{"formula": "CH5MnO4P", "sg": "Pnma", "xc": "r2SCAN+rVV10", "spontaneous polarisation [μC/cm²]": 0.0}
{"formula": "Ba₂BiScO₅", "sg": "Cmc2₁", "xc": "r2SCAN", "spontaneous polarisation [μC/cm²]": 41.5, "upper bound on the polarization switching barrier [meV atom⁻¹]": 93.8, "upper bound on the polar well depth [meV atom⁻¹]": 93.8, "upper limit on the intrinsic ferroelectric switching field E_sw [MV/cm]": 33.6, "total-energy difference E(nonpolar reference) − E(polar) [meV atom⁻¹]": 93.8}
{"formula": "Na₂BaSi₂O₆", "sg": "P2₁", "xc": "r2SCAN", "spontaneous polarisation [μC/cm²]": 4.9, "upper bound on the polarization switching barrier [meV atom⁻¹]": 28.8, "upper bound on the polar well depth [meV atom⁻¹]": 28.8, "upper limit on the intrinsic ferroelectric switching field E_sw [MV/cm]": 160, "total-energy difference E(nonpolar reference) − E(polar) [meV atom⁻¹]": 28.8}
{"formula": "4H-tin disulfide", "xc": "r2SCAN+rVV10", "spontaneous polarisation [μC/cm²]": 0.0, "upper bound on the polarization switching barrier [meV atom⁻¹]": 5.7, "upper bound on the polar well depth [meV atom⁻¹]": 5.7, "total-energy difference E(nonpolar reference) − E(polar) [meV atom⁻¹]": 5.7}
{"formula": "YAl₂N₃", "sg": "Cmc2₁", "xc": "r2SCAN", "spontaneous polarisation [μC/cm²]": 97.6, "upper bound on the polarization switching barrier [meV atom⁻¹]": 158, "upper bound on the polar well depth [meV atom⁻¹]": 158, "upper limit on the intrinsic ferroelectric switching field E_sw [MV/cm]": 33.8, "total-energy difference E(nonpolar reference) − E(polar) [meV atom⁻¹]": 158}
{"formula": "Mg₂InVO₆", "sg": "R3", "xc": "r2SCAN", "spontaneous polarisation [μC/cm²]": 105, "upper bound on the polarization switching barrier [meV atom⁻¹]": 88.4, "upper bound on the polar well depth [meV atom⁻¹]": 70.3, "upper limit on the intrinsic ferroelectric switching field E_sw [MV/cm]": 47.7, "total-energy difference E(nonpolar reference) − E(polar) [meV atom⁻¹]": 70.3}
{"formula": "ordered Mg₀.₂Zn₀.₈Se", "sg": "P3m1", "xc": "r2SCAN", "spontaneous polarisation [μC/cm²]": 56.8, "upper bound on the polarization switching barrier [meV atom⁻¹]": 194, "upper bound on the polar well depth [meV atom⁻¹]": 139, "upper limit on the intrinsic ferroelectric switching field E_sw [MV/cm]": 62.3, "total-energy difference E(nonpolar reference) − E(polar) [meV atom⁻¹]": 139}
{"formula": "BaSn₂O₃", "sg": "C2/m", "xc": "r2SCAN+rVV10", "spontaneous polarisation [μC/cm²]": 0.0}
{"formula": "AgRhS2", "sg": "R3m", "xc": "r2SCAN", "spontaneous polarisation [μC/cm²]": 13.2, "upper bound on the polarization switching barrier [meV atom⁻¹]": 63.1, "upper bound on the polar well depth [meV atom⁻¹]": -38.1, "upper limit on the intrinsic ferroelectric switching field E_sw [MV/cm]": 137, "total-energy difference E(nonpolar reference) − E(polar) [meV atom⁻¹]": -38.1}
{"formula": "BaSr₃Zr₄O₁₂", "sg": "Pm", "xc": "r2SCAN", "spontaneous polarisation [μC/cm²]": 3.0, "upper bound on the polarization switching barrier [meV atom⁻¹]": 11.5, "upper bound on the polar well depth [meV atom⁻¹]": 11.5, "upper limit on the intrinsic ferroelectric switching field E_sw [MV/cm]": 66.9, "total-energy difference E(nonpolar reference) − E(polar) [meV atom⁻¹]": 11.5}